Simulation summary

According to DFT (PBEsol), hexagonal CaH2 (started as P63/mmc) has a transverse speed of sound in a polycrystal of 4.101 km/s and an elastic Debye temperature of 612.8 K. At the HSE06 hybrid DFT level, tetragonal MgSc3Mn2 (P4/mmm) (remark: doubtful: it relaxed to a cell whose proportions differ from the given one's by over 8%) shows a transverse speed of sound in a polycrystal of 3.439 km/s and an elastic Debye temperature of 406.1 K. According to MACE-MPA-0 (machine-learned potential), CaBiAsO6 (P312) has a transverse speed of sound in a polycrystal of 2.888 km/s and an elastic Debye temperature of 402.1 K. At the MACE-MPA-0 (machine-learned potential) level, monoclinic Sr2Ir2ZnCd3 (Pm) shows a transverse speed of sound in a polycrystal of 1.607 km/s and an elastic Debye temperature of 182.7 K.